At the DFT (PBE) level, Hf_{Ca} in CaGaN (P4/nmm, no. 129) (1 in every 8 substituted) (remark: doubtful) shows a near-Fermi-level density of states (DOS, window half-width ≈ 0.4 eV) of 0.112 states/eV per atom.